| compound | symmetry | case | method | remark | Fermi-contact hyperfine coupling a for silicon-29 [MHz] | ²⁹Si anisotropic HFCC A_aniso (A∥ = A_iso + 2A_aniso) [MHz] |
|---|---|---|---|---|---|---|
| elemental silicon | - | In–O defect pair (In_Si–Oᵢ), charge 0, spin 1/2, about Cs symmetry, nucleus: Si with 1 O at 1.62 Å, 2 Si at 2.30 Å and 1 In at 2.65 Å, with the most spin | DD-PBE0 on HSE06 geometries | the isotropic part lacks core polarization | -94.9 | -32.6 |
| 4H-carborundum | - | interstitial Si (Siᵢ), 4H polytype, charge -1, spin 1/2, about C1 symmetry, nucleus: Si with 2 C at 1.84 to 1.87 Å and 4 Si at 2.04 to 2.55 Å, part of the defect, 2.04 Å from the atom with the most spin | PBEsol on HSE06 geometries | this charge is never the stable one; rough, as it's sensitive to the k-mesh; the isotropic part lacks core polarization | 1.22 | -6.84 |
| β-Si3N4 | P63/m | C on N's site next to C on Si's site, charge +2, spin 1/2, on the N site with 3 Si at a mean 1.73 Å, about Cs symmetry, nucleus: Si with 3 N at 1.73 to 1.77 Å and 1 C at 1.95 Å, 1.95 Å from the atom with the most spin | hybrid DFT (HSE06) | the isotropic part lacks core polarization | 48.2 | 2.42 |
| alpha-quartz silicon(IV) oxide | - | N–P defect pair (N_O–P_Si), charge -1, spin 1/2, about C1 symmetry, nucleus: Si with 4 O at 1.61 to 1.62 Å, 3.03 Å from the atom with the most spin | hybrid DFT (HSE06) | this charge is never the stable one; the isotropic part lacks core polarization | -26.3 | -1.20 |